the reactant complex of the gas-phase reaction Ru(cyclo[CHCHCHCHN])(EtCp) + Si(O)(OSiH3)3 → Ru(cyclo[C(CHCH3)CHCHCHCH])(cyclo[CHCHCHCHN]) + Si(OH)(OSiH3)3, doublet; second reactant: a molecular model of a non-bridging oxygen, which is an Si-O radical; surface modeled: silica | PW6B95-D3(BJ)//ωB97X-D3(BJ) (remark: not checked against measurements) | enthalpy at 298 K relative to the separated reactants -122.1 kJ/mol
Pt2Al3 (P-3m1), freestanding 1.17 nm (10-10) film, 10-atomic-layer slab with two Al-terminated surfaces | r²SCAN | density of states at the Fermi level 0.154 states/(eV atom)
Ge(111) surface with each topmost Ge atom bonded to one H atom, etch step (*Ge)SiCl3 + H2O(g) → *GeH + SiCl3(OH)(g) (H2O breaking the last Si-Ge back bond), 1.25 nm² supercell | r2SCAN+rVV10 (remark: its k-points omit Γ, so the gap may be too wide) | lowest unoccupied level of the slab (after the step, with any gaseous product gone, relative to vacuum) -3.20 eV
α-quartz germanium oxide (P3121), interstitial palladium (Pd(i)), Δμi = 0 for all elements, relative to the elemental phases | HSE06 (remark: a lower state may be missing; a hybrid suits this metal reservoir poorly; not checked against measurements) | formation energy with Fermi level in mid gap 1.49 eV | most stable charge with Fermi level in mid gap 1 e | formation energy with Fermi level at valence band top (charge +3) -3.52 eV | formation energy with Fermi level at valence band top (charge +2) -2.80 eV | formation energy with Fermi level at valence band top (charge +1) -1.30 eV | formation energy with Fermi level at valence band top (charge 0) 2.92 eV
hydroxylated hexagonal La2O3(0001), with 10.0 OH per nm², O atom (in HO2; bonded to O, and to 3 La of the surface) of the adsorbed product of the step OH* + H2O2 → OOH* + H2O, coverage 0.83 per nm² | PBEsol ΔSCF on r2SCAN+rVV10 geometries (remark: its lab check passed, but had no case like this; one of several forms of this termination; the surface is metastable, as it has a lower form; the substrate's O line converged slowly; the product may have lower forms; a little less sure, as it converged slowly) | core-level O 1s binding-energy shift (relative to the substrate's own line) 3.02 eV
single Mn adatom on Cu(110) with both in-plane lattice constants reduced by 3% | transition-state theory on RPBE with r2SCAN+rVV10's prefactor (remark: not checked against measurements; the prefactor is assumed, and may be tenfold off; only a scale, as the barrier is under 3 kT) | rate per path of exchange with a surface atom (250 °C) 2.2e+11 s⁻¹ | rate per path of exchange with a surface atom (400 °C) 3.6e+11 s⁻¹
otherwise H-covered diamond(001)-2×1, reaction H(g) + F* → HF(g) (abstraction by a radical) at a surface C atom, C-H at a neighbouring site, 1.01 nm² periodic surface cell | transition-state theory on ωB97M-V//r2SCAN+rVV10 with a CCSD(T) cluster correction (remark: r2SCAN+rVV10 missed its lab check on barriers) | log10 of the rate of crossing the barrier in s⁻¹ (from the gas at 1 Torr, per free site, 700 °C) -1.0 | log10 of the rate of crossing the barrier in s⁻¹ (from the gas at 1 Torr, per free site, 900 °C) 0.2 | log10 of the rate of crossing the barrier in s⁻¹ (from the gas at 1 Torr, per free site, 1100 °C) 1.0
In-Ga-O in the amorphous phase (In:Ga at. ratio 1:1), O atom (bonded to 3 Ga; 3.08 Å from the defect) at an O vacancy holding one H (charge -1; as H on metal; the missing O was bonded to 3 In and 1 Ga; nearest metals Ga at 1.5 Å, In at 2.4 Å, In at 2.4 Å, In at 2.5 Å and Ga at 3.6 Å) | HSE06 on r2SCAN geometries (remark: such values missed their lab check; a learned potential made the glass; it may ionize in a larger cell; metals trap two of the electrons, and in HSE06 such forms are almost never as stable as charge +1) | quadrupole coupling C_Q of ¹⁷O 7.16 MHz
wurtzite Al0.75Sc0.25N doped with Hf (6.25% of cation sites), charge-compensated by cation vacancies (2.08% of cation sites), ε = +1% (biaxial), (0001) film, Al32Sc12Hf3N48 SQS supercell, collective wurtzite-to-wurtzite inversion via the layered-hexagonal geometry | HSE06 on r2SCAN+rVV10 geometries (remark: not checked against measurements) | switching barrier 146.9 meV per formula unit
2H-MoS2 (P63/mmc) with 6.25% of the S atoms replaced by F (2.3×10²¹ cm⁻³), bulk layered crystal, periodic neutral dopants, undoped r2SCAN+rVV10 lattice, site symmetry m, no SOC | TASK on r2SCAN+rVV10 geometries (remark: not checked against measurements; another form is close in energy, and other methods may prefer it) | theoretical mean energy of the second-lowest majority-spin impurity band in the gap (above the valence band edge) 1.20 eV | theoretical bottom of the second-lowest majority-spin impurity band in the gap (above the valence band edge) 0.92 eV | theoretical top of the second-lowest majority-spin impurity band in the gap (above the valence band edge) 1.55 eV | filling of the second-lowest majority-spin impurity band in the gap 0.0 % | share on F of the second-lowest majority-spin impurity band in the gap 5 % | share on F's neighbors of the second-lowest majority-spin impurity band in the gap 77 %
CHOH adsorbed on Rh(111) precovered with 1.9 (Cp) per nm², 1.57 nm² cell | optB88-vdW//rev-vdW-DF2 (remark: the same calculation in rev-vdW-DF2 missed its lab check on clean surfaces; the clean surface's cell may differ in width) | change in adsorption energy from the clean surface (positive if weaker) 0.01 eV
strontium difluoride (Fm-3m), C1 (fluorite) structure, fully relaxed tensile deformation in the [100] direction | r²SCAN (remark: past the first instability in r2SCAN) | stiffness of the softest long-wavelength acoustic wave (at 17.5% tensile strain) 9.8 GPa | stiffness of the softest long-wavelength acoustic wave (at 27.5% tensile strain) -9.8 GPa | stiffness of the softest long-wavelength acoustic wave (at 42.5% tensile strain) -32.9 GPa
clean (2×2)-reconstructed InP(111)A surface, reaction Zn(CH3)2(g) → ZnCH3* + CH3* (dissociative adsorption; ZnCH3 goes to the P atom and CH3 to the In atom) at two bonded surface atoms (bare In and bare P), surface cell area 1.80 nm² | ωB97M-V//r2SCAN+rVV10 (remark: r2SCAN+rVV10 missed its lab check on barriers) | activation barrier (from the adsorbed state) 0.11 eV | transition-state energy (relative to the separated reactants) -0.45 eV | reverse barrier 1.27 eV | overall barrier (largest rise from any state to a later one) 0.11 eV
aqueous reaction of HCl with ZrF3-NHZr(OH)3 (a model cluster for the oxidised surface of zirconium nitride) that breaks the Zr–N bond, 3 extra explicit H2O, [preassociated etchant] = 1 M, via initial coordination of the entering group to the metal | ωB97M-V/C-PCM//B3LYP-D4 (remark: this method missed its lab check; includes the metal's uptake of water; the metal may hold too few waters; forms with a further bridge, which can be much lower, were left out) | Gibbs energy of the first transition state relative to the separated reactants (Zr-Cl forms, 25 °C) -195.5 kJ/mol
In-Ga-O in the amorphous phase (In:Ga at. ratio 1:5), In atom (bonded to 6 O at 2.07 to 2.29 Å), quenched structure 8, no defects | r2SCAN with semicore states (remark: such values missed their lab check, which had only other elements; a learned potential made the glass) | quadrupole coupling C_Q of ¹¹⁵In 262 MHz
adsorbate-free Ir (111) facet, adsorbed product of the step Ru(EtCp)2 → Ru(EtCp)* + EtCp*, at a coverage of 0.98/nm² | r2SCAN on r2SCAN+rVV10 geometries (remark: the product may have lower forms) | work function with the adsorbate 3.80 eV
the aqueous equilibrium [CeF5(H2O)2]⁻ ⇌ [CeF5(OH)]²⁻ + H2O + H⁺ | ωB97M-V/SMD//B3LYP-D4 with 12 explicit outer waters (remark: this method missed its lab check; the method's mean absolute error on like measurements is 1.6 log units) | pKa at 25 °C 9.1 | standard Gibbs energy of reaction at 25 °C 51.7 kJ/mol
gas-phase dissociative ionization e⁻ + SiF(NMe2)3 → SiF(NMe2)2 + NMe2⁺ (rearranged) + 2 e⁻ | ωB97M-V//ωB97X-D3(BJ) (remark: not checked against measurements) | thermochemical threshold energy at 0 K 10.18 eV
Ga-Zn-O in the amorphous phase (Ga:Zn at. ratio 2:1), Ga atom (bonded to 5 O; to 4 O without the defect; 3.75 Å from the defect) at an O vacancy (charge +2; the missing O was bonded to 2 Ga and 1 Zn; nearest metals Ga at 1.9 Å, Ga at 2.0 Å, Zn at 2.0 Å, Zn at 3.2 Å and Ga at 3.3 Å) | r²SCAN (remark: not checked against measurements; a learned potential made the glass; includes a lasting rearrangement of the glass; without the cell's charged background, about 0.2 eV higher per unit of positive charge; with the core hole its sign may differ) | initial-state Ga 1s binding-energy shift (relative to its element's mean in the defect-free film) 0.08 eV | initial-state Ga 1s binding-energy shift (relative to the same atom without the defect) -0.18 eV
germanium diffusion along the coincidence-site-lattice interface between copper (111) and titanium-terminated TiN(111), domain-matched at 4:3 surface unit cells, 30° twist, TiN carrying strains of -2.4% and -2.4% | RPBE (remark: the same calculation in r2SCAN missed its lab check; an idealized interface) | energy of the substitutional Ge above the most stable state of Ge there 0.00 eV | energy of the pair of substitutional Ge and a vacancy on Cu sites above the most stable state of Ge there 0.63 eV | energy of the Ge interstitial or interstitialcy above the most stable state of Ge there 0.59 eV
hexagonal molybdenum(IV) telluride, cadmium-for-molybdenum substitution (Cd(Mo)) | HSE06 (remark: this charge state isn't settled) | distance from the Cd atom to its nearest neighbour, Te (charge +1) 2.82 Å | displacement of the Cd atom from the lattice site (charge +1) 0.44 Å | distance from the Cd atom to its nearest neighbour, Te (charge 0) 2.85 Å | displacement of the Cd atom from the lattice site (charge 0) 0.32 Å | distance from the Cd atom to its nearest neighbour, Te (charge -1) 2.84 Å | displacement of the Cd atom from the lattice site (charge -1) 0.21 Å
Ni2Al3 (P-3m1), potassium-for-aluminum substitution (K(Al)), most stable of the symmetry-inequivalent sites, chemical-potential limits from the pure elements or the onset of spontaneous vacancies, other compounds neglected | optB86b-vdW on r2SCAN geometries (remark: not checked against measurements) | solution energy (Ni-rich, K from bulk K) 3.89 eV | solution energy (Al-rich, K from bulk K) 4.92 eV
In-Ga-O in the amorphous phase (In:Ga at. ratio 1:2), O atom (bonded to 1 In and 2 Ga at 1.79 to 2.11 Å), quenched structure 7, no defects | LAK on r2SCAN geometries (remark: such values missed their lab check; a learned potential made the glass) | quadrupole coupling C_Q of ¹⁷O 5.18 MHz
amorphous indium gallium zinc oxide (In:Ga:Zn = 1:1:2 in atomic ratio) with interstitial oxygen, at a site where it rests at charge 0 as a peroxide ion, with O bonded to Zn at 1.97 Å, In at 2.17 Å, and O bonded to Zn at 2.06 Å, Zn at 2.06 Å, Zn at 2.41 Å | HSE06 (remark: a learned potential made the glass; not checked against measurements, and a related check on crystals missed; the RPA puts such levels lower in energy; one site in one model) | transition level below conduction band (0/-2) 0.81 eV
bare CoSi2(111), ending in a Si-Co-Si trilayer, ordered monolayer of the amine C18H39N (R-NH2 → RNH2*, R = octadecyl), molecules packed at 4.1 per nm², 2 to a cell | rev-vdW-DF2 (remark: this kind of calculation missed its lab check; not every molecule is bonded to the surface) | monolayer thickness (from the uncoated surface's top atom to the molecules', not counting H) 18.7 Å
monoclinic zirconium oxide (P21/c), chromium-for-zirconium substitution (Cr(Zr)), charge -2, spin 2, about C1 symmetry, nucleus: Zr with 7 O at 2.05 to 2.32 Å, 3.52 Å from the atom with the most spin | DD-PBE0 on HSE06 geometries (remark: not checked against measurements) | quadrupole coupling eQVzz/h of ⁹¹Zr 23.4 MHz
NbN (Fm-3m), in tension along [221], other stresses relaxed | r²SCAN (remark: in r2SCAN the structure is unstable, or nearly so, even before it's strained) | transverse strain (along [1-10], at 8.8% tensile strain) -5.1 % | transverse strain (along [1-10], at 10% tensile strain) -6.9 %
a free-standing (111) film of 6 cation layers cut from polar orthorhombic (Pca21) ZrO2, polar axis c, with 1 × (OH⁻ added on the positive face and H⁺ added on the negative face), doped with 1 Ge for Zr per 46 Å² cell, dopants in the outermost cation layer at the polarization's positive face | one-shot HSE06 on r2SCAN+rVV10 orbitals and geometries (remark: not checked against measurements) | solution energy (taking up rutile GeO2 and giving off monoclinic ZrO2) 0.438 eV per Ge
TaN (Fm-3m), free-standing 0.44 nm thick (100) film, 2 atomic layers, 300 K, current along [001] | r²SCAN (remark: not checked against measurements) | ballistic conductance per width 8.77 G₀/nm | ballistic conductance per cross-sectional area 1.54 ×10¹⁵ S/m² | ratio to the bulk's ballistic conductance per area 1.04 | ratio to the bulk's conductivity (at the same constant relaxation time) 0.880
the reaction SiH3Cl* → SiH3* + Cl* on Co/Si-terminated CoSi(100) precovered with 1.3 iPr-amd per nm², 1.56 nm² cell, iPr-amd: N,N'-diisopropylacetamidinate | r2SCAN+rVV10//rev-vdW-DF2 (remark: the same calculation in rev-vdW-DF2 missed its lab check on clean surfaces' barriers; it may split as it lands; the barrier may be too high, as the path starts above the reactants' lowest state; the slab's lower magnetic state isn't used) | activation barrier from the adsorbed reactant 0.59 eV
wurtzite AlN (P63mc), Y on Al's site next to Y on Al's site, charge -1, spin 1/2, about Cs symmetry, nucleus: N with 4 Al at 1.87 to 1.94 Å, 3.64 Å from the atom with the most spin | r2SCAN on HSE06 geometries (remark: the sign means little, as η is near 1) | quadrupole coupling eQVzz/h of ¹⁴N 0.16 MHz
α-quartz silicon(IV) oxide, phosphorus-hydrogen pair (P(Si)–H(i)), spin magnetic moments of 1 and 0 μB in charge states -1 and -2, respectively, metastable in charge state -2 | HSE06 (remark: one charge is never the lowest (negative U); a lower electronic state was found; the pair isn't bound at some charges; such energies were too low in their lab check) | vertical photoionization energy (electron release from charge -2) 2.87 eV | vertical emission energy if radiative (hole capture at charge -2) 4.95 eV